First-principles data

alpha-Al2O3, Cl_O–H_i center, charge +1, spin 1/2, about C1 symmetry, nucleus: O with 4 Al at 1.86 to 1.98 Å and 1 H at 2.03 Å, 2.03 Å from the atom with the most spin by r2SCAN on HSE06 geometries (remark: this charge is never the stable one; in a test radical the isotropic part was over 25% off the all-electron value) => a_iso(¹⁷O) -36.8 MHz, axial component of the ¹⁷O hyperfine tensor, (A∥ − A_iso)/2 -9.57 MHz
α-quartz SiO2 (P3221), B on Si's site next to P on Si's site, charge +1, spin 1/2, about C1 symmetry, nucleus: O with 2 Si at 1.59 to 1.62 Å, 2.64 Å from the atom with the most spin by HSE06 => a_iso(¹⁷O) -2.92 MHz, axial component of the ¹⁷O hyperfine tensor, (A∥ − A_iso)/2 -5.63 MHz, ¹⁷O NQCC -5.67 MHz, electric field gradient asymmetry parameter 0.22, Voronoi spin population of the atom 0.030 electrons, PAW-sphere s spin population of the atom 0.001 electrons
monoclinic HfO2 (P21/c), Ru on Hf's site, charge +1, spin 3/2, about C1 symmetry, nucleus: O with 1 Ru at 2.06 Å and 3 Hf at 2.20 to 2.43 Å, 2.06 Å from the atom with the most spin by r2SCAN on HSE06 geometries (remark: in a test radical the isotropic part was over 25% off the all-electron value) => a_iso(¹⁷O) -6.57 MHz, axial component of the ¹⁷O hyperfine tensor, (A∥ − A_iso)/2 3.13 MHz